First-principles data

PBEsol on HSE06 geometries run on β-Ga₂O₃, (Fe_Ga–Zn_Ga) defect complex, charge +2, spin 3, on the Ga site with 4 O at a mean 1.84 Å and the Ga site with 6 O at a mean 2.00 Å, about C1 symmetry (remark: the ground state is unsure; not a gapped ground state in this method) finished: net spin on all the Fe atoms = 3.17 electrons, net spin on all the Ga atoms = 0.02 electrons, net spin on all the O atoms = 2.77 electrons, net spin on all the Zn atoms = 0.03 electrons
r2SCAN on HSE06 geometries run on wurtzite GaN in P6₃mc, (Fe_Ga–O_N) defect complex, 0 charge state, spin-2, near-Cs symmetry finished: net spin on all the Fe atoms = 3.56 electrons, net spin on all the Ga atoms = 0.07 electrons, net spin on all the N atoms = 0.32 electrons, net spin on all the O atoms = 0.05 electrons